Simulation summary

harmonic transition-state theory on RPBE//rev-vdW-DF2 gives the reaction CH3NC(CH3)O* + O* → CH3C(O)NCH2* + OH* on the Ru(0001) surface a log10 of the forward rate coefficient in s⁻¹ per surface site at 200 °C, for unit coverages of the reactants of -2.3, a log10 of the forward rate coefficient in s⁻¹ per surface site at 300 °C, for unit coverages of the reactants of 0.3, a log10 of the forward rate coefficient in s⁻¹ per surface site at 400 °C, for unit coverages of the reactants of 2.2 and a log10(k_rev/s⁻¹) at 300 °C, per site at unit coverages of 4.2. harmonic transition-state theory on rev-vdW-DF2 predicts that the reaction SiH2CH3* → CH3* + SiH2* on Si-terminated CoSi2(111) (remark: this method missed its lab check on barriers) has a log10 k_fwd (s⁻¹) at 200 °C of 4.6, a log10 k_fwd (s⁻¹) at 300 °C of 5.9, a log10 k_fwd (s⁻¹) at 400 °C of 6.8 and a log10(k_rev/s⁻¹) at 300 °C, per site at unit coverages of 5.8. harmonic transition-state theory on rev-vdW-DF2 predicts that bond scission in Mo(NH3)(CO)2* to give Mo(NH3)(CO)* and CO* on a β-Mo2N(001) slab terminated by Mo and N atoms (remark: this method missed its lab check on barriers; the surface itself rearranges; no saddle, as the path falls straight to the products) has a log10 k_fwd (s⁻¹) at 200 °C of 3.0, a log10 k_fwd (s⁻¹) at 300 °C of 4.8 and a log10 k_fwd (s⁻¹) at 400 °C of 6.1. harmonic transition-state theory on r²SCAN+rVV10//rev-vdW-DF2 gives cleavage of hydrogen from surface-bound TaH(CH3)3Cl, with Ta(CH3)3Cl and H both staying adsorbed, on Al3Ta(110) terminated by aluminum (remark: the same calculation in rev-vdW-DF2 missed its lab check on barriers) a log10 k_fwd (s⁻¹) at 200 °C of 7.6, a log10 k_fwd (s⁻¹) at 300 °C of 8.6, a log10 k_fwd (s⁻¹) at 400 °C of 9.3 and a log10(k_rev/s⁻¹) at 300 °C, per site at unit coverages of 9.7. harmonic transition-state theory on RPBE//rev-vdW-DF2 predicts that the elementary step SiHCl2* + * → SiCl2* + H* on Rh(211) (remark: the saddle is mainly another motion than the bond's breaking) has a log10 k_fwd (s⁻¹) at 200 °C of 9.6, a log10 k_fwd (s⁻¹) at 300 °C of 10.1, a log10 k_fwd (s⁻¹) at 400 °C of 10.5 and a log10(k_rev/s⁻¹) at 300 °C, per site at unit coverages of 3.3. harmonic transition-state theory on optB88-vdW//rev-vdW-DF2 predicts that the reaction Hf(CH3)2(Cp)* → Hf(CH3)(Cp)* + CH3* on Si-terminated HfSi(210) (axes b < c < a) (remark: the same calculation in rev-vdW-DF2 missed its lab check on barriers) has a log10 k_fwd (s⁻¹) at 200 °C of 4.5, a log10 k_fwd (s⁻¹) at 300 °C of 6.0, a log10 k_fwd (s⁻¹) at 400 °C of 7.0 and a log10(k_rev/s⁻¹) at 300 °C, per site at unit coverages of 9.7. harmonic transition-state theory on rev-vdW-DF2 predicts that the surface reaction SiF3N(CH3)2_ads → N(CH3)2_ads + SiF3_ads at the Ni/Si-terminated (111) surface of NiSi (remark: this method missed its lab check on barriers) has a log10 k_fwd (s⁻¹) at 200 °C of 10.3, a log10 k_fwd (s⁻¹) at 300 °C of 10.6, a log10 k_fwd (s⁻¹) at 400 °C of 10.8, a log10(k_rev/s⁻¹) at 300 °C, per site at unit coverages of 1.9 and a log10 of the reactive uptake coefficient per gas-surface collision at T = 300 °C of -2.2. harmonic transition-state theory on r²SCAN+rVV10//rev-vdW-DF2 gives the reaction Mo((CH3)3CN)2Cl2* + Zn(C2H5)2* → Mo((CH3)3CN)2Cl* + Zn(C2H5)2Cl* on Mo(110) (remark: the same calculation in rev-vdW-DF2 missed its lab check on barriers; close to its periodic image, so may depend on the cell's size; the barrier may be far too high, as the path may not begin at the reactant's lowest pose; only an estimate, as no saddle converged; a reactant or product has no intact minimum) a log10 of the forward rate coefficient in s⁻¹ per surface site at 200 °C, for unit coverages of the reactants of -0.2, a log10 of the forward rate coefficient in s⁻¹ per surface site at 300 °C, for unit coverages of the reactants of 1.7 and a log10 of the forward rate coefficient in s⁻¹ per surface site at 400 °C, for unit coverages of the reactants of 3.1. harmonic transition-state theory on r²SCAN+rVV10//rev-vdW-DF2 predicts that the dissociation of adsorbed Al(CH3CH(CH2)CH3)Cl into adsorbed AlCl and CH3CH(CH2)CH3 on Al-terminated Al3Ti(110) (remark: the same calculation in rev-vdW-DF2 missed its lab check on barriers) has a log10 k_fwd (s⁻¹) at 200 °C of 7.9, a log10 k_fwd (s⁻¹) at 300 °C of 9.0, a log10 k_fwd (s⁻¹) at 400 °C of 9.5 and a log10(k_rev/s⁻¹) at 300 °C, per site at unit coverages of 13.1. harmonic transition-state theory on r²SCAN+rVV10//rev-vdW-DF2 gives cleavage of oxygen from surface-bound CO2, with CO and O both staying adsorbed, on Mo3Si(110) terminated by silicon (remark: the same calculation in rev-vdW-DF2 missed its lab check on barriers) a log10 k_fwd (s⁻¹) at 200 °C of 9.6, a log10 k_fwd (s⁻¹) at 300 °C of 10.3, a log10 k_fwd (s⁻¹) at 400 °C of 10.9, a log10(k_rev/s⁻¹) at 300 °C, per site at unit coverages of -0.5 and a log10 of the reactive uptake coefficient per gas-surface collision at T = 300 °C of -2.3. harmonic transition-state theory on rev-vdW-DF2 predicts that the surface reaction Hf(HBr)(NH)_ads → Hf(NH)_ads + HBr_ads at the Hf/N-terminated (100) surface of HfN (remark: this method missed its lab check on barriers; the program warned about an electronic state; a pose with a barely broken bond is lower; a lower path, on which other bonds change too, may exist; a reactant or product has no intact minimum) has a log10 k_fwd (s⁻¹) at 200 °C of 6.0, a log10 k_fwd (s⁻¹) at 300 °C of 7.1 and a log10 k_fwd (s⁻¹) at 400 °C of 7.8. harmonic transition-state theory on optB88-vdW//rev-vdW-DF2 predicts that CCN_ads → C2_ads + N_ads on silicon-terminated tetragonal MoSi2(112) (remark: the same calculation in rev-vdW-DF2 missed its lab check on barriers; a much lower path may exist) has a log10 k_fwd (s⁻¹) at 200 °C of -4.9, a log10 k_fwd (s⁻¹) at 300 °C of -1.8 and a log10 k_fwd (s⁻¹) at 400 °C of 0.4. harmonic transition-state theory on RPBE//rev-vdW-DF2 predicts that the elementary step WCl5* + * → WCl4* + Cl* on W(110) (remark: it probably has a faster way to split) has a log10 k_fwd (s⁻¹) at 200 °C of 11.4, a log10 k_fwd (s⁻¹) at 300 °C of 11.6, a log10 k_fwd (s⁻¹) at 400 °C of 11.8, a log10(k_rev/s⁻¹) at 300 °C, per site at unit coverages of 5.4 and a log10 of the reactive uptake coefficient per gas-surface collision at T = 300 °C of 0.0. harmonic transition-state theory on optB88-vdW//rev-vdW-DF2 gives the SiH2I2* → SiH2I* + I* step on the Si-terminated RhSi(011) slab (MnP prototype, axes b < a < c) (remark: the same calculation in rev-vdW-DF2 missed its lab check on barriers; it probably has a faster way to split) a log10 k_fwd (s⁻¹) at 200 °C of 7.6, a log10 k_fwd (s⁻¹) at 300 °C of 8.6, a log10 k_fwd (s⁻¹) at 400 °C of 9.2, a log10(k_rev/s⁻¹) at 300 °C, per site at unit coverages of -4.1 and a log10 of the reactive uptake coefficient per gas-surface collision at T = 300 °C of -1.3. harmonic transition-state theory on r²SCAN+rVV10//rev-vdW-DF2 predicts that the reaction Al(CH2CHCH2)I* → Al(CH2CHCH2)* + I* on Al/Ir-terminated IrAl(110) (remark: the same calculation in rev-vdW-DF2 missed its lab check on barriers; DFT didn't follow the whole path) has a log10 k_fwd (s⁻¹) at 200 °C of 6.6, a log10 k_fwd (s⁻¹) at 300 °C of 7.9, a log10 k_fwd (s⁻¹) at 400 °C of 8.8 and a log10(k_rev/s⁻¹) at 300 °C, per site at unit coverages of 7.3. harmonic transition-state theory on r²SCAN+rVV10//rev-vdW-DF2 predicts that bond scission in SiH3CH3* to give CH3* and SiH3* on ZrSi2(021) with Si termination (axis convention c < a < b) (remark: the same calculation in rev-vdW-DF2 missed its lab check on barriers) has a log10 k_fwd (s⁻¹) at 200 °C of 0.6, a log10 k_fwd (s⁻¹) at 300 °C of 2.5, a log10 k_fwd (s⁻¹) at 400 °C of 3.8, a log10(k_rev/s⁻¹) at 300 °C, per site at unit coverages of -9.5 and a log10 of the reactive uptake coefficient per gas-surface collision at T = 300 °C of -9.3.